Relaxed structures from a DFT study of Mn at the coincidence interface of Ir(111) with Al-terminated α-Al2O3(0001)

They can include metastable forms and reference structures, such as a clean host or a free molecule. Learned potentials proposed many of the starting structures, and made any amorphous part.

A periodic cell (Al32Ir71MnO48, net moment 3.4 μB), relaxed in r2SCAN with the first 28 atoms held:
152
Lattice="8.1561 4.7089 0 -8.1561 4.7089 0 0 0 22.6307" pbc="T T T"
O 1.307 0.859 19.34
O 2.683 3.057 19.34
O -2.771 3.213 19.34
O 0.092 3.15 19.34
O 5.385 3.213 19.34
O -1.395 5.411 19.34
O 6.761 5.411 19.34
O -3.987 5.504 19.34
O 4.17 5.504 19.34
O 1.307 5.568 19.34
O 2.683 7.766 19.34
O 0.092 7.859 19.34
Al -1.358 2.355 19.855
Al -5.436 4.71 19.855
Al 2.72 4.71 19.855
Al -1.358 7.064 19.855
Ir 1.306 0.819 21.893
Ir 2.718 3.076 21.893
Ir -2.772 3.174 21.893
Ir 0.058 3.17 21.893
Ir 5.384 3.174 21.893
Ir -1.36 5.43 21.893
Ir 6.796 5.43 21.893
Ir -4.02 5.525 21.893
Ir 1.306 5.528 21.893
Ir 4.136 5.525 21.893
Ir 2.718 7.785 21.893
Ir 0.058 7.879 21.893
Ir -1.359 2.354 1.434
Ir -5.437 4.71 1.434
Ir 2.718 4.709 1.434
Ir -1.359 7.064 1.438
Ir 0 0.001 1.47
Ir -4.077 2.354 1.473
Ir 1.36 2.355 1.483
Ir -2.718 4.709 1.486
Ir 0.003 4.709 1.47
Ir 5.437 4.71 1.486
Ir -4.078 7.062 1.47
Ir 1.36 7.065 1.486
Ir -2.715 1.574 3.661
Ir 0.002 1.573 3.664
Ir 2.718 1.57 3.663
Ir -6.795 3.924 3.655
Ir -4.082 3.926 3.661
Ir -1.359 3.925 3.655
Ir 1.362 3.923 3.663
Ir 4.08 3.926 3.655
Ir -2.72 6.284 3.66
Ir -0.001 6.275 3.66
Ir 2.722 6.275 3.661
Ir -1.352 8.634 3.66
Ir -1.35 0.789 5.908
Ir -2.72 3.142 5.904
Ir 0 3.142 5.896
Ir 2.722 3.14 5.897
Ir 5.441 3.142 5.904
Ir -6.795 5.493 5.896
Ir -4.084 5.5 5.907
Ir -1.359 5.495 5.904
Ir 1.36 5.486 5.908
Ir 4.082 5.496 5.904
Ir 0.001 7.847 5.904
Ir 2.72 7.846 5.903
Ir 0.013 0.015 8.121
Ir -4.076 2.357 8.124
Ir -1.343 2.357 8.085
Mn 1.362 2.356 8.081
Ir 4.064 2.357 8.122
Ir -5.444 4.723 8.086
Ir -2.717 4.711 8.088
Ir 0.01 4.694 8.122
Ir 2.714 4.698 8.085
Ir 5.44 4.71 8.088
Ir -1.357 7.063 8.091
Ir 1.362 7.064 8.088
Ir 0.009 1.616 10.268
Ir 2.676 1.554 10.268
Ir -6.744 3.911 10.29
Ir -1.395 3.887 10.289
Ir 1.397 3.896 10.27
Ir 6.735 3.893 10.297
Ir -4.071 3.983 10.295
Ir 4.067 3.976 10.291
Ir -2.658 6.241 10.299
Ir 5.488 6.247 10.294
Ir 0.006 6.35 10.299
Ir 2.667 6.254 10.293
Al 0.006 0.019 12.332
Al -4.077 2.355 12.333
Al 4.061 2.35 12.333
Al 0.014 4.696 12.332
O -1.448 3.915 12.841
O 6.71 3.916 12.824
O -4.044 4.012 12.835
O 4.115 4.007 12.839
O -2.666 6.207 12.823
O 5.497 6.207 12.836
O 2.628 6.265 12.837
O 0.038 6.359 12.823
O 1.414 8.561 12.839
O 2.623 1.565 12.871
O 0.044 1.657 12.871
O 1.414 3.844 12.871
Al -1.358 7.064 13.733
Al -1.357 2.357 13.752
Al -5.439 4.71 13.752
Al 2.72 4.707 13.752
Al 1.361 2.355 14.028
Al -2.718 4.71 14.005
Al 5.439 4.71 14.005
Al 1.36 7.064 14.005
O -1.368 0.892 14.995
O -2.622 3.091 14.99
O -0.094 3.081 15.008
O -5.442 3.247 14.99
O 2.717 3.252 15.008
O -6.697 5.441 15.007
O -4.164 5.433 14.995
O 1.457 5.45 14.995
O 3.99 5.436 14.99
O -1.363 5.605 14.984
O -2.62 7.798 14.984
O -0.092 7.789 14.984
Al -4.077 2.355 15.847
Al 0.001 4.713 15.849
Al 8.155 4.708 15.849
Al -4.074 7.063 15.849
Al -1.357 2.357 16.336
Al -5.438 4.71 16.335
Al 2.721 4.708 16.336
Al -1.358 7.064 16.327
O 0.007 1.46 17.191
O 2.812 1.63 17.19
O -4.071 3.816 17.188
O 4.089 3.817 17.189
O -1.269 3.987 17.189
O 1.263 3.975 17.191
O 6.889 3.983 17.185
O 0.006 6.171 17.186
O -2.814 6.329 17.185
O 2.812 6.338 17.188
O 5.341 6.329 17.188
O 1.262 8.679 17.189
Al 1.361 2.355 18.172
Al -2.718 4.71 18.172
Al 5.439 4.71 18.172
Al 1.36 7.063 18.172
Al 0.001 0.001 18.435
Al -4.077 2.355 18.434
Al 4.079 2.355 18.435
Al 0.001 4.71 18.435

A periodic cell (Al32Ir71MnO48, net moment 3.3 μB), relaxed in r2SCAN with the first 28 atoms held:
152
Lattice="8.1561 4.7089 0 -8.1561 4.7089 0 0 0 22.6307" pbc="T T T"
O 1.307 0.859 19.34
O 2.683 3.057 19.34
O -2.771 3.213 19.34
O 0.092 3.15 19.34
O 5.385 3.213 19.34
O -1.395 5.411 19.34
O 6.761 5.411 19.34
O -3.987 5.504 19.34
O 4.17 5.504 19.34
O 1.307 5.568 19.34
O 2.683 7.766 19.34
O 0.092 7.859 19.34
Al -1.358 2.355 19.855
Al -5.436 4.71 19.855
Al 2.72 4.71 19.855
Al -1.358 7.064 19.855
Ir 1.306 0.819 21.893
Ir 2.718 3.076 21.893
Ir -2.772 3.174 21.893
Ir 0.058 3.17 21.893
Ir 5.384 3.174 21.893
Ir -1.36 5.43 21.893
Ir 6.796 5.43 21.893
Ir -4.02 5.525 21.893
Ir 1.306 5.528 21.893
Ir 4.136 5.525 21.893
Ir 2.718 7.785 21.893
Ir 0.058 7.879 21.893
Ir -1.359 2.354 1.445
Ir -5.435 4.708 1.448
Ir 2.718 4.708 1.448
Ir -1.359 7.065 1.448
Ir 0.002 0.002 1.47
Ir -4.076 2.353 1.47
Ir 1.359 2.354 1.473
Ir 4.079 2.355 1.473
Ir -2.716 4.709 1.473
Ir -0.001 4.709 1.47
Ir 5.437 4.711 1.473
Ir 1.36 7.064 1.476
Ir -2.715 1.571 3.663
Ir 0 1.573 3.663
Ir 2.719 1.573 3.66
Ir -6.8 3.926 3.659
Ir -4.079 3.927 3.655
Ir -1.357 3.922 3.663
Ir 1.363 3.926 3.654
Ir 4.083 3.926 3.661
Ir -2.718 6.276 3.66
Ir 0.003 6.276 3.66
Ir 2.724 6.282 3.66
Ir -1.358 8.631 3.654
Ir -1.357 0.784 5.896
Ir 1.354 0.79 5.908
Ir -5.437 3.14 5.904
Ir -2.717 3.142 5.896
Ir 0.002 3.142 5.896
Ir 2.723 3.142 5.903
Ir -4.078 5.496 5.904
Ir -1.355 5.486 5.907
Ir 1.363 5.497 5.904
Ir 4.087 5.501 5.908
Ir -2.716 7.847 5.904
Ir 0.003 7.848 5.904
Ir -0.008 0.018 8.122
Ir -4.057 2.359 8.121
Mn -1.356 2.356 8.081
Ir 1.348 2.356 8.083
Ir 4.082 2.356 8.123
Ir -5.434 4.711 8.09
Ir -2.708 4.697 8.083
Ir -0.004 4.695 8.121
Ir 2.722 4.71 8.091
Ir 5.449 4.723 8.082
Ir -1.356 7.065 8.091
Ir 1.362 7.066 8.087
Ir 2.669 1.541 10.294
Ir -2.676 1.554 10.266
Ir -0.002 1.615 10.267
Ir -6.733 3.89 10.299
Ir -1.393 3.898 10.265
Ir 1.397 3.886 10.292
Ir 6.746 3.915 10.29
Ir -4.058 3.976 10.291
Ir 4.08 3.985 10.296
Ir 2.66 6.244 10.297
Ir -2.665 6.251 10.296
Ir 0.003 6.35 10.299
Al -0.002 0.021 12.333
Al -4.058 2.348 12.333
Al 4.079 2.355 12.333
Al -0.015 4.697 12.333
O 2.626 1.56 12.837
O 1.412 3.853 12.838
O 6.71 3.917 12.839
O -4.04 4.006 12.838
O 4.117 4.011 12.836
O -2.661 6.203 12.835
O 2.633 6.269 12.826
O 0.036 6.36 12.825
O 1.413 8.564 12.825
O 0.035 1.659 12.873
O -1.451 3.91 12.873
O 5.499 6.206 12.873
Al -5.436 4.708 13.742
Al 2.719 4.71 13.742
Al -1.357 7.065 13.742
Al -1.358 2.355 13.771
Al 1.358 2.356 14.015
Al -2.716 4.707 14.015
Al 5.441 4.712 14.014
Al 1.361 7.064 13.998
O -1.366 0.892 15.011
O -2.621 3.094 15.011
O -0.086 3.08 15.011
O -5.443 3.247 14.985
O 2.714 3.248 14.99
O -6.695 5.442 14.995
O -4.168 5.435 14.99
O 1.456 5.447 14.986
O 3.984 5.433 14.995
O -1.363 5.608 14.995
O -2.621 7.8 14.99
O -0.088 7.79 14.986
Al -4.079 2.355 15.849
Al 4.079 2.355 15.847
Al -8.153 4.708 15.85
Al 0.002 4.712 15.85
Al -1.358 2.355 16.344
Al -5.437 4.71 16.331
Al 2.721 4.71 16.331
Al -1.358 7.063 16.331
O 0.009 1.461 17.193
O 2.811 1.631 17.187
O -4.074 3.817 17.189
O 4.086 3.816 17.187
O -1.267 3.987 17.193
O 1.265 3.976 17.189
O 6.89 3.982 17.189
O 0.008 6.171 17.187
O -2.815 6.328 17.187
O 2.81 6.34 17.187
O 5.339 6.327 17.193
O 1.264 8.681 17.186
Al 1.361 2.356 18.172
Al -2.718 4.71 18.172
Al 5.439 4.709 18.172
Al 1.361 7.064 18.171
Al 0.002 0.001 18.435
Al -4.077 2.355 18.435
Al 4.079 2.355 18.434
Al 0.001 4.71 18.435

A periodic cell (Al32Ir71MnO48, net moment 3.3 μB), relaxed in r2SCAN with the first 28 atoms held:
152
Lattice="8.1561 4.7089 0 -8.1561 4.7089 0 0 0 22.6307" pbc="T T T"
O 1.307 0.859 19.34
O 2.683 3.057 19.34
O -2.771 3.213 19.34
O 0.092 3.15 19.34
O 5.385 3.213 19.34
O -1.395 5.411 19.34
O 6.761 5.411 19.34
O -3.987 5.504 19.34
O 4.17 5.504 19.34
O 1.307 5.568 19.34
O 2.683 7.766 19.34
O 0.092 7.859 19.34
Al -1.358 2.355 19.855
Al -5.436 4.71 19.855
Al 2.72 4.71 19.855
Al -1.358 7.064 19.855
Ir 1.306 0.819 21.893
Ir 2.718 3.076 21.893
Ir -2.772 3.174 21.893
Ir 0.058 3.17 21.893
Ir 5.384 3.174 21.893
Ir -1.36 5.43 21.893
Ir 6.796 5.43 21.893
Ir -4.02 5.525 21.893
Ir 1.306 5.528 21.893
Ir 4.136 5.525 21.893
Ir 2.718 7.785 21.893
Ir 0.058 7.879 21.893
Ir -1.358 2.354 1.435
Ir -5.437 4.708 1.435
Ir 2.719 4.709 1.439
Ir -1.359 7.064 1.435
Ir 0.001 0 1.478
Ir -4.076 2.354 1.483
Ir 1.359 2.355 1.474
Ir 4.078 2.354 1.483
Ir -2.718 4.71 1.478
Ir 0.001 4.71 1.483
Ir 5.438 4.709 1.474
Ir 1.361 7.065 1.474
Ir -2.717 1.571 3.657
Ir 0 1.57 3.663
Ir -6.796 3.926 3.663
Ir -4.08 3.93 3.662
Ir -1.36 3.919 3.661
Ir 1.363 3.92 3.662
Ir 4.082 3.93 3.662
Ir -5.436 6.278 3.657
Ir -2.711 6.28 3.661
Ir 0 6.279 3.658
Ir 2.715 6.279 3.661
Ir -1.356 8.633 3.663
Ir -1.356 0.785 5.898
Ir 1.36 0.786 5.899
Ir -5.443 3.144 5.909
Ir -2.718 3.141 5.906
Ir 0.002 3.132 5.909
Ir 2.722 3.14 5.905
Ir 5.447 3.145 5.91
Ir -4.075 5.497 5.906
Ir -1.357 5.492 5.905
Ir 1.361 5.494 5.906
Ir 4.079 5.497 5.905
Ir 0.002 7.851 5.898
Mn 0.003 0.002 8.149
Ir -1.348 2.339 8.092
Ir 1.353 2.341 8.088
Ir -4.076 2.357 8.12
Ir 4.081 2.357 8.121
Ir -5.452 4.711 8.091
Ir -2.715 4.71 8.086
Ir 0.003 4.71 8.12
Ir 2.721 4.711 8.087
Ir 5.457 4.71 8.088
Ir -1.348 7.079 8.091
Ir 1.352 7.081 8.089
Ir -2.645 1.528 10.298
Ir 2.647 1.53 10.297
Ir 0.004 1.659 10.299
Ir -6.718 3.881 10.299
Ir -1.421 3.894 10.294
Ir 1.423 3.892 10.295
Ir 6.722 3.882 10.297
Ir -4.07 3.994 10.296
Ir 4.08 3.994 10.295
Ir -2.659 6.242 10.296
Ir 2.66 6.243 10.294
Ir 0.005 6.363 10.298
Al 0.001 0 12.321
Al -4.078 2.356 12.326
Al 4.08 2.356 12.326
Al 0.002 4.708 12.326
O 2.63 1.56 12.838
O 0.038 1.65 12.841
O -1.449 3.914 12.839
O 1.415 3.851 12.841
O 6.71 3.917 12.843
O -4.041 4.009 12.84
O 4.116 4.009 12.841
O -2.663 6.206 12.839
O 5.492 6.206 12.837
O 2.628 6.27 12.841
O 0.037 6.362 12.838
O 1.412 8.562 12.841
Al -1.358 2.354 13.746
Al -5.437 4.71 13.746
Al 2.72 4.71 13.747
Al -1.358 7.065 13.746
Al 1.36 2.355 14.009
Al -2.717 4.71 14.009
Al 5.439 4.71 14.009
Al 1.36 7.065 14.009
O -1.365 0.895 14.993
O -2.62 3.091 14.992
O -0.09 3.08 14.992
O -5.443 3.249 14.992
O 2.714 3.249 14.992
O -6.698 5.446 14.993
O -4.168 5.435 14.992
O 1.458 5.446 14.992
O 3.988 5.435 14.992
O -1.364 5.603 14.992
O -2.62 7.8 14.992
O -0.09 7.788 14.993
Al 0.001 0.001 15.847
Al -4.077 2.355 15.848
Al 4.079 2.355 15.848
Al 0.001 4.709 15.848
Al -1.358 2.355 16.333
Al -5.436 4.71 16.333
Al 2.72 4.71 16.333
Al -1.358 7.064 16.333
O 0.007 1.462 17.187
O 2.811 1.63 17.188
O -4.07 3.816 17.187
O 4.086 3.816 17.187
O -1.267 3.985 17.187
O 1.263 3.974 17.187
O 6.889 3.985 17.187
O 0.008 6.17 17.188
O -2.815 6.328 17.187
O 2.811 6.339 17.187
O 5.341 6.328 17.188
O 1.263 8.683 17.187
Al 1.36 2.355 18.172
Al -2.718 4.71 18.172
Al 5.439 4.709 18.172
Al 1.361 7.064 18.172
Al 0.001 0.001 18.434
Al -4.077 2.355 18.435
Al 4.079 2.355 18.435
Al 0.001 4.709 18.434

A periodic cell (Al32Ir71MnO48, net moment 3.2 μB), relaxed in r2SCAN with the first 28 atoms held:
152
Lattice="8.1561 4.7089 0 -8.1561 4.7089 0 0 0 22.6307" pbc="T T T"
O 1.307 0.859 19.34
O 2.683 3.057 19.34
O -2.771 3.213 19.34
O 0.092 3.15 19.34
O 5.385 3.213 19.34
O -1.395 5.411 19.34
O 6.761 5.411 19.34
O -3.987 5.504 19.34
O 4.17 5.504 19.34
O 1.307 5.568 19.34
O 2.683 7.766 19.34
O 0.092 7.859 19.34
Al -1.358 2.355 19.855
Al -5.436 4.71 19.855
Al 2.72 4.71 19.855
Al -1.358 7.064 19.855
Ir 1.306 0.819 21.893
Ir 2.718 3.076 21.893
Ir -2.772 3.174 21.893
Ir 0.058 3.17 21.893
Ir 5.384 3.174 21.893
Ir -1.36 5.43 21.893
Ir 6.796 5.43 21.893
Ir -4.02 5.525 21.893
Ir 1.306 5.528 21.893
Ir 4.136 5.525 21.893
Ir 2.718 7.785 21.893
Ir 0.058 7.879 21.893
Ir -1.365 2.351 1.438
Ir -5.444 4.707 1.438
Ir 2.713 4.708 1.442
Ir -1.365 7.06 1.438
Ir 1.355 2.349 1.477
Ir 4.07 2.349 1.474
Ir -2.722 4.704 1.481
Ir -0.007 4.705 1.474
Ir 5.432 4.706 1.477
Ir 8.147 4.703 1.479
Ir 1.354 7.06 1.477
Ir 4.071 7.059 1.474
Ir -0.009 1.564 3.66
Ir -4.089 3.92 3.657
Ir -1.363 3.916 3.667
Ir 1.351 3.919 3.657
Ir 4.068 3.919 3.657
Ir 6.784 3.916 3.667
Ir -5.445 6.273 3.665
Ir -2.728 6.274 3.657
Ir -0.009 6.273 3.658
Ir 2.711 6.278 3.667
Ir 5.428 6.276 3.657
Ir 1.35 8.629 3.659
Ir 1.349 0.779 5.903
Ir -2.736 3.133 5.905
Ir -0.016 3.139 5.889
Ir 2.71 3.132 5.903
Ir 5.433 3.137 5.883
Ir -4.088 5.49 5.903
Ir -1.371 5.492 5.903
Ir 1.345 5.482 5.905
Ir 4.07 5.485 5.904
Ir 6.79 5.494 5.903
Ir -0.003 7.842 5.904
Ir 2.71 7.835 5.888
Ir 1.365 2.335 8.098
Ir 4.057 2.342 8.131
Ir -1.368 2.355 8.084
Ir -5.451 4.721 8.099
Ir -2.738 4.705 8.091
Ir -0.016 4.697 8.124
Ir 2.706 4.694 8.092
Ir 5.431 4.695 8.076
Ir 8.15 4.705 8.13
Ir -1.375 7.064 8.079
Ir 1.356 7.056 8.082
Ir 4.059 7.056 8.125
Ir -0.034 1.603 10.284
Ir -1.421 3.889 10.295
Ir 1.385 3.891 10.29
Ir 4.048 3.945 10.294
Ir 6.73 3.888 10.291
Ir -4.091 3.964 10.293
Ir -2.718 6.24 10.297
Ir 2.655 6.247 10.294
Ir 5.452 6.239 10.305
Ir -0.023 6.311 10.304
Ir 1.368 8.585 10.288
Mn 2.618 1.517 10.407
Al -0.002 4.715 12.34
Al 8.147 4.706 12.329
Al 4.081 7.057 12.341
Al 4.135 2.389 12.381
O 2.654 1.571 12.781
O 0.045 1.653 12.837
O -1.447 3.913 12.848
O 1.422 3.855 12.83
O -4.035 4.012 12.826
O 1.417 8.568 12.832
O 6.706 3.915 12.866
O 4.124 4.034 12.871
O -2.639 6.199 12.867
O 5.499 6.209 12.855
O 2.628 6.274 12.852
O 0.045 6.366 12.856
Al -5.428 4.724 13.728
Al -1.348 2.357 13.751
Al 2.718 4.718 13.757
Al -1.343 7.067 13.768
Al 1.371 2.359 13.995
Al -2.708 4.708 14.018
Al 5.445 4.718 14.03
Al 1.368 7.072 14.013
O -1.357 0.9 15.002
O -2.616 3.094 14.997
O -0.081 3.083 14.99
O 2.717 3.247 14.988
O -5.434 3.258 14.988
O -4.165 5.442 14.984
O 1.462 5.448 14.998
O 3.99 5.441 15.008
O -6.69 5.452 14.976
O -1.357 5.604 15.007
O -2.615 7.803 15.007
O -0.079 7.793 15.002
Al 0.011 0.006 15.85
Al -4.074 2.361 15.854
Al 4.082 2.358 15.854
Al 0.007 4.709 15.854
Al -1.355 2.356 16.337
Al -5.431 4.712 16.326
Al 2.724 4.715 16.339
Al -1.355 7.065 16.345
O 0.013 1.463 17.187
O 2.813 1.631 17.184
O -4.068 3.819 17.186
O 4.086 3.817 17.19
O -6.888 3.979 17.184
O -1.263 3.985 17.19
O 1.267 3.975 17.189
O 6.892 3.987 17.191
O 0.011 6.172 17.193
O -2.814 6.328 17.191
O 2.812 6.344 17.19
O 5.344 6.33 17.191
Al 1.363 2.356 18.174
Al -2.717 4.71 18.175
Al 5.44 4.71 18.175
Al 1.362 7.066 18.174
Al 0.002 0.002 18.436
Al -4.076 2.356 18.437
Al 4.08 2.355 18.437
Al 0.002 4.71 18.438

A periodic cell (Al32Ir72MnO48, net moment 2.8 μB), relaxed in r2SCAN with the first 28 atoms held:
153
Lattice="8.1561 4.7089 0 -8.1561 4.7089 0 0 0 22.6307" pbc="T T T"
O 1.307 0.859 19.34
O 2.683 3.057 19.34
O -2.771 3.213 19.34
O 0.092 3.15 19.34
O 5.385 3.213 19.34
O -1.395 5.411 19.34
O 6.761 5.411 19.34
O -3.987 5.504 19.34
O 4.17 5.504 19.34
O 1.307 5.568 19.34
O 2.683 7.766 19.34
O 0.092 7.859 19.34
Al -1.358 2.355 19.855
Al -5.436 4.71 19.855
Al 2.72 4.71 19.855
Al -1.358 7.064 19.855
Ir 1.306 0.819 21.893
Ir 2.718 3.076 21.893
Ir -2.772 3.174 21.893
Ir 0.058 3.17 21.893
Ir 5.384 3.174 21.893
Ir -1.36 5.43 21.893
Ir 6.796 5.43 21.893
Ir -4.02 5.525 21.893
Ir 1.306 5.528 21.893
Ir 4.136 5.525 21.893
Ir 2.718 7.785 21.893
Ir 0.058 7.879 21.893
Ir 0.001 0 1.447
Ir -4.077 2.355 1.445
Ir -1.359 2.354 1.414
Ir 4.08 2.354 1.447
Ir -5.435 4.709 1.414
Ir -2.72 4.711 1.449
Ir 0.002 4.709 1.447
Ir 2.719 4.71 1.414
Ir 5.441 4.711 1.449
Ir -1.359 7.063 1.412
Ir 1.36 7.061 1.449
Ir 1.36 2.355 1.452
Ir -2.717 1.572 3.61
Ir 0.002 1.571 3.611
Ir 2.721 1.571 3.611
Ir -6.795 3.926 3.606
Ir -4.078 3.924 3.611
Ir -1.356 3.924 3.607
Ir 1.361 3.925 3.61
Ir 4.079 3.925 3.607
Ir -2.718 6.282 3.609
Ir 0 6.277 3.609
Ir 2.722 6.278 3.611
Ir -1.354 8.633 3.609
Ir -1.356 0.784 5.83
Ir -2.731 3.143 5.819
Ir -0.009 3.148 5.817
Ir 2.734 3.146 5.817
Ir 5.449 3.146 5.816
Ir -6.795 5.482 5.818
Ir -4.074 5.496 5.831
Ir -1.365 5.5 5.816
Ir 1.36 5.496 5.831
Ir 4.09 5.506 5.818
Ir 0.002 7.84 5.816
Ir 2.727 7.835 5.818
Ir -1.361 2.367 7.985
Ir 1.362 2.356 7.953
Ir 4.099 2.375 8.007
Ir -5.441 4.7 7.984
Ir -2.715 4.706 7.999
Ir -0.023 4.718 8.006
Ir 2.734 4.709 7.984
Ir 5.436 4.712 7.998
Ir -1.357 7.065 8.004
Ir 1.366 7.068 7.999
Ir 0.01 9.394 8.006
Ir -4.076 2.356 8.06
Ir -0.048 1.524 10.103
Ir 1.347 3.992 10.104
Ir -5.372 6.258 10.104
Ir -2.695 1.565 10.214
Ir -4.083 3.946 10.215
Ir -1.389 3.911 10.198
Ir 4.084 3.958 10.198
Ir -2.684 6.267 10.199
Ir -0.004 6.314 10.198
Ir 2.705 6.263 10.214
Ir -1.385 8.612 10.197
Ir 1.389 8.613 10.199
Mn 1.36 2.356 11.863
Al -4.077 2.355 12.347
Al 0.015 4.737 12.324
Al 8.126 4.708 12.323
Al -4.06 7.039 12.324
O -1.404 3.908 12.908
O 6.702 3.923 12.897
O -4.052 4.01 12.891
O 4.088 3.972 12.909
O -2.668 6.197 12.896
O 5.5 6.215 12.892
O 2.633 6.258 12.891
O 0.047 6.364 12.896
O 1.398 8.603 12.908
O 0.114 1.594 13.116
O 2.643 1.656 13.116
O 1.325 3.816 13.117
Al -1.377 2.365 13.828
Al -5.435 4.689 13.828
Al 2.737 4.721 13.828
Al -1.358 7.064 13.776
Al -2.712 4.71 14.038
Al 5.437 4.705 14.039
Al 1.357 7.068 14.038
Al 1.361 2.355 14.439
O -2.625 3.1 15.041
O -5.448 3.24 15.04
O 3.998 5.434 15.041
O -1.368 5.607 15.038
O -2.615 7.801 15.038
O -0.092 7.784 15.038
O -1.378 0.897 15.058
O -0.124 3.085 15.148
O 2.735 3.276 15.148
O -6.686 5.413 15.148
O -4.163 5.421 15.058
O 1.467 5.456 15.058
Al -4.077 2.355 15.872
Al -0.005 4.748 15.901
Al -4.04 7.051 15.901
Al -0.028 9.394 15.901
Al -1.371 2.361 16.4
Al -5.435 4.696 16.399
Al 2.732 4.718 16.4
Al -1.358 7.064 16.353
O 0.002 1.458 17.232
O 2.817 1.627 17.232
O -4.067 3.811 17.219
O 4.101 3.821 17.234
O -1.279 3.995 17.234
O 1.263 3.98 17.232
O 6.888 3.979 17.216
O 0.003 6.174 17.216
O -2.81 6.33 17.216
O 2.813 6.344 17.22
O 5.336 6.328 17.219
O 1.26 8.667 17.234
Al 1.361 2.355 18.195
Al -2.718 4.712 18.188
Al 5.441 4.709 18.188
Al 1.359 7.063 18.188
Al -4.077 2.355 18.449
Al 4.08 2.358 18.454
Al -8.152 4.708 18.454
Al -0.002 4.709 18.454

A periodic cell (Al32Ir72MnO48, net moment 2.8 μB), relaxed in r2SCAN with the first 28 atoms held:
153
Lattice="8.1561 4.7089 0 -8.1561 4.7089 0 0 0 22.6307" pbc="T T T"
O 1.307 0.859 19.34
O 2.683 3.057 19.34
O -2.771 3.213 19.34
O 0.092 3.15 19.34
O 5.385 3.213 19.34
O -1.395 5.411 19.34
O 6.761 5.411 19.34
O -3.987 5.504 19.34
O 4.17 5.504 19.34
O 1.307 5.568 19.34
O 2.683 7.766 19.34
O 0.092 7.859 19.34
Al -1.358 2.355 19.855
Al -5.436 4.71 19.855
Al 2.72 4.71 19.855
Al -1.358 7.064 19.855
Ir 1.306 0.819 21.893
Ir 2.718 3.076 21.893
Ir -2.772 3.174 21.893
Ir 0.058 3.17 21.893
Ir 5.384 3.174 21.893
Ir -1.36 5.43 21.893
Ir 6.796 5.43 21.893
Ir -4.02 5.525 21.893
Ir 1.306 5.528 21.893
Ir 4.136 5.525 21.893
Ir 2.718 7.785 21.893
Ir 0.058 7.879 21.893
Ir 0.001 0 1.444
Ir -4.077 2.355 1.444
Ir -1.359 2.354 1.412
Ir 4.079 2.355 1.443
Ir -5.438 4.71 1.409
Ir 0.001 4.709 1.444
Ir 2.721 4.71 1.408
Ir -1.359 7.061 1.409
Ir 1.36 7.064 1.448
Ir 1.361 2.354 1.45
Ir -2.718 4.71 1.45
Ir 5.437 4.709 1.45
Ir -2.717 1.572 3.607
Ir 0 1.57 3.608
Ir 2.722 1.571 3.606
Ir -6.798 3.926 3.604
Ir -4.078 3.925 3.604
Ir -1.356 3.923 3.607
Ir 1.361 3.926 3.603
Ir 4.079 3.924 3.606
Ir -2.718 6.28 3.606
Ir 0.002 6.277 3.605
Ir 2.722 6.281 3.605
Ir -1.356 8.632 3.604
Ir -5.445 3.144 5.811
Ir -2.729 3.146 5.811
Ir 0.013 3.148 5.811
Ir 2.737 3.144 5.813
Ir -6.794 5.493 5.826
Ir -4.086 5.507 5.813
Ir -1.356 5.496 5.825
Ir 1.371 5.501 5.811
Ir 4.079 5.496 5.825
Ir 6.8 5.482 5.811
Ir -2.722 7.835 5.814
Ir 0.003 7.839 5.811
Ir -1.356 2.356 7.947
Ir -4.098 2.377 7.996
Ir 1.369 2.37 7.973
Ir -5.432 4.711 7.995
Ir -2.731 4.71 7.973
Ir 0.031 4.719 7.997
Ir 2.721 4.707 7.995
Ir 5.448 4.698 7.974
Ir -1.359 7.066 7.996
Ir 1.362 7.064 8.001
Ir -0.004 9.389 7.996
Ir 4.08 2.355 8.054
Ir 0.074 1.509 10.08
Ir -1.342 4.016 10.08
Ir 5.351 6.249 10.079
Ir 2.703 1.574 10.21
Ir 1.382 3.907 10.192
Ir 4.091 3.938 10.209
Ir 6.771 3.915 10.193
Ir -4.072 3.954 10.193
Ir -2.712 6.263 10.21
Ir 0.014 6.313 10.2
Ir 2.685 6.272 10.198
Ir 1.384 8.606 10.199
Mn -1.358 2.354 11.782
Al -8.13 4.719 12.33
Al -0.02 4.725 12.33
Al 4.075 7.037 12.329
Al 4.079 2.355 12.354
O 2.619 1.571 12.895
O 1.367 3.843 12.913
O -4.01 3.971 12.912
O 4.13 4.012 12.896
O 6.724 3.96 12.912
O -2.668 6.191 12.895
O 2.635 6.265 12.883
O 0.031 6.36 12.882
O 1.416 8.567 12.882
O -2.649 1.589 13.08
O -0.05 1.619 13.08
O -1.376 3.856 13.08
Al -5.426 4.703 13.767
Al 2.709 4.704 13.768
Al -1.357 7.076 13.767
Al 1.361 7.064 14.033
Al 1.374 2.362 14.093
Al -2.73 4.718 14.093
Al 5.438 4.694 14.093
Al -1.358 2.355 14.154
O -5.446 3.25 15.032
O 2.719 3.254 15.038
O -6.696 5.443 15.047
O -4.175 5.436 15.037
O 1.461 5.448 15.032
O 3.985 5.433 15.048
O -1.364 5.606 15.047
O -2.618 7.793 15.037
O -0.09 7.785 15.031
O -1.401 0.872 15.176
O -2.622 3.134 15.176
O -0.052 3.06 15.177
Al 4.079 2.355 15.879
Al 0.012 4.732 15.896
Al 4.054 7.062 15.896
Al 0.015 9.397 15.896
Al -5.437 4.711 16.355
Al 2.722 4.71 16.355
Al -1.359 7.062 16.355
Al -1.358 2.355 16.544
O 2.811 1.633 17.21
O -4.087 3.82 17.231
O 4.088 3.815 17.21
O 1.275 3.986 17.231
O 0.009 6.173 17.212
O -2.817 6.327 17.21
O 2.808 6.339 17.212
O -1.262 8.677 17.231
O 1.265 8.68 17.212
O 0.023 1.452 17.261
O -1.266 4.003 17.261
O 5.325 6.32 17.261
Al 1.372 2.36 18.191
Al -2.727 4.717 18.191
Al 5.437 4.697 18.191
Al 1.36 7.064 18.177
Al 4.079 2.355 18.442
Al 0.005 4.715 18.458
Al 4.073 7.065 18.458
Al 0.004 9.413 18.458
